Computed values

- Y on Hf's site in a stack of amorphous HfO2 and amorphous SiO2 between TiN(001) electrodes with 1.7 more O per nm², 2.6 Å from the electrode's outer plane at interface 1 (with the amorphous HfO2), at a site bonded to 1 N + 6 O, 8.6×10¹³ per cm²: r²SCAN (remark: one site in one model) electrons donated by the defect to the electrode (Bader) -0.49, shortest bond distance from the Y atom, to a neighboring O 2.150 Å, Bader charge on Y 2.18 e
- Ge on Hf's site in a stack of monoclinic HfO2(010) between Mo(110) electrodes with 5.6 more O per nm², 2.8 Å from the electrode's outer plane at interface 1, at a site bonded to 7 O, 9.4×10¹³ per cm²: GGA-PBEsol (remark: one site in one model; includes another atom's leaving its site) electrons donated by the defect to the electrode (Bader) -0.81, Bader charge on Ge 1.33 e
- F interstitial in a TiN(001)/amorphous Ta<sub>2</sub>O<sub>5</sub>/TiN(001) stack containing 5.2 additional O per nm², 2.0 Å from the electrode's outer plane at interface 1, 8.6×10¹³ per cm²: LAK (remark: one site in one model) electrons donated by the defect to the electrode (Bader) -0.48, Bader charge on F -0.68 e